First-principles data

r2SCAN meta-GGA gives ZrTa5Nb6 (space group Immm) a field gradient Vzz (Zr) of -1.17 ×10²¹ V/m², a field gradient's asymmetry (Zr) of 0.81, a quadrupole coupling size (Zr) of 4.98 MHz and a highest NQR line (Zr) of 1.36 MHz. r2SCAN meta-GGA gives Sm2Zn6Ge3 (space group P-62m) an electrons per atom (filled shells, Ge 4p) of 3.7 and a band centre from the Fermi level (filled shells, Ge 4p) of -3.44 eV. r2SCAN meta-GGA gives Mo3Rh3Pt2 (space group Pmmm) a resistivity times mean free path along worst axis of 12.1 ×10⁻¹⁶ Ω m². r²SCAN+rVV10 gives Rb2LiYSb2 (space group Ibam) a mean Bader charge (Rb) of 0.73 e, a mean Bader charge (Li) of 0.88 e, a mean Bader charge (Y) of 1.63 e and a mean Bader charge (Sb) of -1.99 e.